Task: estimate the hybrid DFT (HSE06) result for ordered LaIn$_{0.5}$Ga$_{0.5}$O$_{3}$ in R$\bar{3}$, rhombohedral.
Answer: calculated minimum direct energy gap 5.053 eV

Q: What does AM05 give for KRbSrZn$_{2}$Se$_{4}$ in Cm, monoclinic?
A: The calculated minimum direct energy gap is 1.726 eV.

Q: What does SCAN0 give for In6P3As2Sb in P3m1?
A: The calculated minimum direct energy gap is 0.605 eV.

Task: estimate the ωB97X result for GaAl$_{5}$Sb$_{3}$As$_{3}$ in P3m1, trigonal.
Answer: calculated minimum direct energy gap 4.687 eV

Experimentally, ZnTe (cubic, F-43m) has a band gap of 2.26 eV (300 K).
Q: What does DFT (PBEsol) give for ZnTe in R3m?
A: The calculated minimum direct energy gap is 1.258 eV.

Task: estimate the GW (G₀W₀@HSE06) result for CsNaPH in P3m1, trigonal (at 3 GPa).
Answer: calculated minimum direct energy gap 3.385 eV

Q: What does DFT (PBEsol) give for Ca$_{3}$SeTe$_{2}$ in Immm, orthorhombic?
A: The calculated minimum direct energy gap is 2.040 eV.

Task: estimate the hybrid DFT (HSE06) result for ordered Rb$_{0.5}$K$_{0.5}$CaAs in P4mm, tetragonal.
Answer: calculated minimum direct energy gap 2.216 eV

Q: What does DD-RSH-CAM give for GaAlN2 in Pmc21 (-3% biaxial strain in the (001) plane, other dimensions held)?
A: The calculated minimum direct energy gap is 5.437 eV.

Q: What does hybrid DFT (HSE06) give for KNa$_{2}$Au$_{3}$BiSb in R3m, rhombohedral?
A: The calculated minimum direct energy gap is 0.683 eV.

Task: estimate the DFT (PBEsol) result for tetragonal barium lead oxide in I4/mcm, tetragonal (+1% biaxial strain in the (100) plane) (remark: doubtful: the gap is so narrow that the bands may be crossed or inverted).
Answer: calculated minimum direct energy gap 0.121 eV

Q: What does DD-RSH-CAM give for ZnSeF in C2, monoclinic (+2.4% biaxial strain in the (001) plane)?
A: The calculated minimum direct energy gap is 3.957 eV.

Q: What does HSE12 give for PbHg₂TeSSe in P2₁?
A: The calculated minimum direct energy gap is 2.227 eV.

Task: estimate the SCAN0 result for diyttrium triselenide in C2/m, monoclinic (-1.5% biaxial strain in the (001) plane).
Answer: calculated minimum direct energy gap 3.541 eV

Q: What does DD-r2SCANH give for ordered Mg$_{0.4}$Hg$_{0.4}$Zn$_{0.2}$Te in R3m, rhombohedral?
A: The calculated minimum direct energy gap is 1.271 eV.

Q: What does hybrid DFT (HSE06) give for Cs₂Na₂OIBr in I4mm?
A: The calculated minimum direct energy gap is 2.788 eV.